First-principles data

Q: What does transition-state theory on rev-vdW-DF2//r2SCAN+rVV10 give for the reaction Ru(PhEt)(Et-chd) → Ru(PhEt)* + Et-chd* (Ru(PhEt)(Et-chd) = (1-ethyl-1,4-cyclohexadiene)(ethylbenzene)ruthenium) at a full inhibitor layer of acetic acid (bound by AcOH → C2H3O2* + ½ H2; 6.7 per nm²), less one molecule per cell, on clean copper (111) surface (1.48 nm² cell, gas at 10 Pa) (remark: not checked against measurements; a surface atom is drawn up, over an unknown barrier; from a constrained structure, not a true saddle; the inhibitors move aside, over an unknown barrier; with estimated vibrations)?
A: The lg(k/s⁻¹) for the reaction starting from the adsorbed state, 250 °C is -14.0.

Task: estimate the transition-state theory on optB88-vdW//r2SCAN+rVV10 result for the reaction [C5H14NSi]* + HfCl4 → Cl* + [C5H14NSi]HfCl3* at a full inhibitor layer of (dimethylamino)trimethylsilane (bound by SiMe3(NMe2) → SiC5H14N* + ½ H2; 2.0 per nm²) on clean rhodium (111) surface (0.99 nm² cell, gas at 10 Pa) (remark: not checked against measurements; its electronic state is in doubt; r2SCAN+rVV10's magnetism here may be an artefact; with estimated vibrations).
Answer: lg(k/s⁻¹) for the reaction starting from the adsorbed state, 250 °C 1.2

Task: estimate the transition-state theory on optB88-vdW//r2SCAN+rVV10 result for the reaction Hf(MeCp)2Me2 → Hf(MeCp)Me2* + MeCp* (Hf(MeCp)2Me2 = dimethylbis(methylcyclopentadienyl)hafnium) at a full inhibitor layer of aniline (bound by aniline → C6H6N* + ½ H2; 1.9 per nm²), less one molecule per cell, on clean ruthenium (0001) surface (1.57 nm² cell, gas at 10 Pa) (remark: not checked against measurements; from a constrained structure, not a true saddle; other bonds change too; with estimated vibrations).
Answer: lg(k/s⁻¹) for the reaction starting from the adsorbed state, 250 °C 11.8

Q: What does transition-state theory on optB88-vdW//r2SCAN+rVV10 give for the reaction O-H* + Hf(NMe2)4 → O-Hf(NMe2)3* + HNMe2 (Hf(NMe2)4 = tetrakis(dimethylamido)hafnium) at a full inhibitor layer of 1-octanethiol (bound by OctSH + OH* → C8H17S* + H2O; 4.2 per nm²), less one molecule per cell, on a-HfO₂ with an OH site density of 6.7 sites/nm² (1.19 nm² cell, gas at 10 Pa) (remark: not checked against measurements; an unconfirmed saddle; one patch of a glass that a learned potential made; with estimated vibrations)?
A: The lg(k/s⁻¹) for the reaction starting from the adsorbed state, 250 °C is -6.0.